We ran r²SCAN on a La3FeC3(110) slab (space group Cmcm, No. 63) (13.4 Å film) (remark: doubtful) and found that its electron work function is 2.53 eV.